Simulation summary

perovskite (SrHfO₃)_8 cell with Bi occupying 2 of the Sr positions and 1 more left vacant, lowest arrangement found, stress-free, space group Pm; GGA-PBEsol (remark: not checked against measurements); wavenumber of the lowest-lying optic mode at the Brillouin-zone centre (39-atom cell, no LO–TO splitting): 46 1/cm; highest Γ-point optical phonon frequency (39-atom cell, without LO-TO splitting): 821 1/cm
lateral Nb diffusion within the coincidence-lattice interface of Rh(111) on Ti-terminated TiN(111), matched at 16:13 surface cells, rotated by 13.9°, TiN strained by -0.4% and -0.4%; r2SCAN meta-GGA (remark: this method missed its lab check; an idealized interface; metastable, as the host can rebuild around the defect); Nb–V pair migration energy along [1̄01] (Rh sites): 2.03 eV; Nb–V pair migration energy along [12̄1] (Rh sites): 2.03 eV
bare, unpassivated (001) surface of the C54 polymorph of TiSi₂, C atom (bonded to H, 2 C and Ru, and to Ti of the surface) of intact adsorbed RuCp2, coverage 0.64 per nm²; r2SCAN+rVV10 (remark: the thin slab distorts; the surface is metastable, as it has a lower form; partly dissociated, with a bond stretched by over 18%; a bond of the surface opens); length of the C–H bond: 1.10 angstrom; C-C bond length (min): 1.45 angstrom; d_max(C–C): 1.53 angstrom; length of the C–Ru bond: 2.23 angstrom; C–Ti(surf) bond length: 2.37 angstrom; height above the topmost non-hydrogen atom of the adsorbate-free surface: 2.2 angstrom
amorphous In2O3, one He atom; r2SCAN+rVV10 (remark: not checked against measurements; a learned potential made the glass); ΔE_sol (free gas → lowest-energy site, negative if exothermic, median over 5 cells): 0.45 eV; ZPE-corrected solution energy at the most stable site (relative to the free gas, negative if bound, median of 5 cells): 0.51 eV
hafnon (HfSiO₄), Hᵢ-F_O associate, charge -1, spin 1/2, about C1 symmetry, nucleus: O with 1 Si at 1.67 Å and 2 Hf at 2.09 to 2.14 Å, 4.73 Å from the atom with the most spin; HSE06 hybrid DFT (remark: this charge is never the stable one); ¹⁷O isotropic hyperfine coupling constant: -8.57 MHz; A_dip(¹⁷O) (A∥ = A_iso + 2A_dip): -0.93 MHz; eQV_zz/h at the ¹⁷O nucleus: 2.59 MHz; asymmetry of the EFG tensor: 0.58; Voronoi spin population of the atom: 0.006 electrons; Ns↑ − Ns↓ in the atom's PAW sphere: 0.001 electrons
Al on the Ni sublattice at the coincidence-matched interface of Si-terminated NiSi₂(111) and N-terminated TiN(111), most stable site, one solute atom per 0.88 nm², matched at 7:12 surface cells, rotated by 10.9°, TiN strained by -2.8% and -2.8%; r2SCAN meta-GGA (remark: an idealized interface, with no sites tried inside the TiN); r_min(Al–N) measured from the solute: 1.97 angstrom; r_min(Al–Si) measured from the solute: 2.51 angstrom; Al solute charge from Bader analysis: 1.95 e; μ_Hirshfeld(Al solute): 0.00 μ_B; volume of the Voronoi polyhedron around the Al solute: 15.1 Å³
CH₃CH₂I(ads) → CH₂CH₂I(ads) + H(ads) on acetylacetonate-covered Rh(111) (1.9 ligands/nm²), 1.57 nm² cell, acac: acetylacetonate; r2SCAN+rVV10//rev-vdW-DF2 (remark: not checked against measurements; an adsorbed state may be short-lived; the slab's lower magnetic state isn't used); reaction energy with each species adsorbed separately: 0.15 eV
a-In–Ga–Zn–O with cation ratio In:Ga:Zn = 10:1:1, In atom (bonded to 6 O; 3.71 Å from the defect) at an O vacancy holding one H (charge -1; as H on metal; the missing O was bonded to 2 In and 1 Ga; nearest metals In at 1.6 Å, In at 2.1 Å, Ga at 2.4 Å, Zn at 3.6 Å and In at 3.9 Å); r2SCAN meta-GGA (remark: such values missed their lab check, which had only other elements; a learned potential made the glass; it may ionize in a larger cell; metals trap two of the electrons, and in HSE06 such forms are almost never as stable as charge +1); C_Q(¹¹⁵In): -148 MHz; asymmetry ηQ of the quadrupole coupling tensor: 0.56
MgO (Fm-3m), Re on Mg's site, charge +2, spin 3/2, about Oh symmetry, nucleus: Mg with 6 O at 2.05 to 2.15 Å, 3.04 Å from the atom with the most spin, mean of 12 alike; HSE06 hybrid DFT; CQ(²⁵Mg): -2.17 MHz; asymmetry of the EFG tensor: 0.44; Voronoi spin population of the atom: 0.002 electrons; Ns↑ − Ns↓ in the atom's PAW sphere: 0.001 electrons
a single Pt adatom on monolayer 1T-PtS2; transition-state theory on rev-vdW-DF2 with r2SCAN+rVV10's prefactor (remark: the same calculation in r2SCAN+rVV10 missed its lab check on barriers; only a scale, as the barrier is under 3 kT); surface-diffusion hop rate per path, lowest-barrier direction, 400 °C: 1.8e+11 s⁻¹
step 1,3-cyclohexadiene* → cyclo[CH₂CHCHCHCHCH]* + H* on Ru(0001) bearing a precoverage of 2.9 CH₂CHCH₂ per nm², 1.02 nm² cell, chd: 1,3-cyclohexadiene; harmonic transition-state theory on r2SCAN+rVV10//rev-vdW-DF2 (remark: the same calculation in rev-vdW-DF2 missed its lab check on clean surfaces' barriers; any barrier to entering the layer is left out; may be too fast, as any rise to the separated fragments isn't counted); log10(reaction probability per collision from the gas) at 300 °C, site blocking by the layer ignored: 0.0
tetragonal intermetallic NbAl₃ (No. 139), vacancy-mediated Ir diffusion, on Al's site, paired with a vacancy of Al; r2SCAN meta-GGA; net atomic charge of Ir from Bader analysis, lowest-energy state: -3.61 e; local magnetic moment on Ir in the most stable configuration: 0 μ_B; ground-state relaxation volume: -2.0 Å³; d_min(Ir-Al) in the lowest-energy configuration: 2.63 angstrom; d_min(Ir-Nb) in the lowest-energy configuration: 2.86 angstrom
Al(CH₃) adsorbed on the mixed aluminum/rhodium-terminated (110) face of RhAl already carrying 9.9 aluminum adatoms per square nanometer, 1.01 nm² cell; rev-vdW-DF2 (remark: this method missed its lab check on clean surfaces); E_form (ref. Al(s), CH₄(g), H₂(g)): -0.39 eV; E_ads − E_ads(clean surface), positive if weaker: 0.56 eV
(CH₃)₂NNH₂* → N(CH₃)₂* + NH₂* on CH₂CHCH₂-precovered Mo(110) (2.7 CH₂CHCH₂/nm²), 1.12 nm² cell; harmonic transition-state theory on optB88-vdW//rev-vdW-DF2 (remark: the same calculation in rev-vdW-DF2 missed its lab check on clean surfaces' barriers; the layer rearranges into a higher form than its reference, and a lower one may exist; any barrier to entering the layer is left out; may be too fast, as any rise to the separated fragments isn't counted); log10(reaction probability per collision from the gas) at 300 °C, site blocking by the layer ignored: 0.0
monoclinic HfO₂ (No. 14), Te_O defect, charge +1, spin 1/2, on the O site with 3 Hf at a mean 2.08 Å, about C1 symmetry, nucleus: O with 4 Hf at 2.17 to 2.26 Å, 2.85 Å from the atom with the most spin; DD-PBE0 on HSE06 geometries (remark: this charge is never the stable one); ¹⁷O isotropic hyperfine coupling constant: -31.5 MHz; A_dip(¹⁷O) (A∥ = A_iso + 2A_dip): -7.99 MHz; eQV_zz/h at the ¹⁷O nucleus: -0.63 MHz; Voronoi spin population of the atom: 0.061 electrons
Pt(111) (clean surface), C atom (in C2H6N; bonded to 3 H and N; one of 2 alike) of the adsorbed product of the step Ti(NMe2)4 → Ti(NMe2)3* + NMe2*, coverage 0.94 per nm²; RPBE ΔSCF on r2SCAN+rVV10 geometries (remark: not checked against measurements; the program warned about the relaxation's electronic state; the product may have lower forms); core-level C 1s binding-energy shift (relative to C bonded to 3 H and N in gaseous Ti(NMe2)4, a mean over 8 such atoms, after adding the adsorbate-free surface's work function): -0.22 eV
excess Ir atom in non-crystalline MgAl₂O₄, charge 0, mean over cells; PBEsol on r2SCAN geometries (remark: not checked against measurements; a learned potential made the glass; a lower path may be missing); overall barrier to travel 10 Å from the most stable position: 2.52 eV
the reaction CH3N(CH3)CHCH* → CH3N(CH2)CHCH* + H* on Co/Si-terminated CoSi2(110); r2SCAN+rVV10//rev-vdW-DF2 (remark: not checked against measurements); reaction energy with each species adsorbed separately: -0.05 eV
hydrogen interstitial (H_i) in the vicinity of the monolayer WSe₂/a-Al₂O₃ interface, 0.4 Å into the monolayer WSe2 from interface 2, bonded to 1 O at charge +1, bonded to 1 Al at charge -1, Fermi level at the VBM of monolayer WSe2, against H2 molecules; HSE06+D3(BJ) (remark: one site in one model; a charge may be bound only by the small cell; not checked against measurements); E_f (q = 0): 1.85 eV
Cl-covered Si(001)-2×1, band of the symmetric Si-Cl stretch of Cl bonded to Si (mixed with the Ge-Si stretch of Si bonded to three Cl and Ge; one mode per cell) at the reacting site after the step SiCl2(g) + Cl* → SiCl3* (at a surface Ge atom next to Ge), 2.4 nm² cell; rev-vdW-DF2 (remark: the product may have lower forms); mean bond distance of the stretching bonds: 2.052 angstrom
H⁺ bonded to N at the 180° (213̄0) domain wall in wurtzite AlN, an IDB* with a kink every 2½ cells, whose step moves those kinks, charge +1, one defect per 123 Å² of wall; r2SCAN on r2SCAN+rVV10 geometries (remark: not checked against measurements; uncorrected for its images' field, which can attract the wall); defect–domain-wall binding energy (positive = attractive): 0.525 eV; absolute energy difference between the two domains: 0.000 eV
Si₃H₈* → SiH₃SiH₂* + SiH₃* on Br-precovered, Si-terminated NbSi₂(101̄2) (6.5 Br/nm²), 1.53 nm² cell; harmonic transition-state theory on optB88-vdW//rev-vdW-DF2 (remark: the same calculation in rev-vdW-DF2 missed its lab check on clean surfaces' barriers; the surface itself rearranges; the layer rearranges into a higher form than its reference, and a lower one may exist; only an estimate, as no saddle converged); log10(reaction probability per collision from the gas) at 300 °C, site blocking by the layer ignored: -24.3
a-In-Zn-O (cation ratio In:Zn = 1:5), Zn atom (bonded to 4 O at 1.93 to 2.00 Å), defect-free, quenched sample 4; HSE06 on r2SCAN geometries (remark: such values missed their lab check; a learned potential made the glass; the sign means little, as η is near 1); QCC C_Q for Zn-67: -17.3 MHz
gaseous BeCl2 in the saturated vapor over solid BeCl2, framework structure, space group I41/acd, 16 formula units per primitive cell; rev-vdW-DF2 (remark: this method missed its lab check on differences between like compounds; melting and decomposition are ignored; this functional's sublimation energies depend on the pseudopotentials); yi at T_sat(1 Torr): 0.87